Crystal, Space group, Case, Theory, Work function [eV]
ScAu₈Ga₂(100) surface, P-1, film thickness 9.9 Å, DFT-r2SCAN, 4.8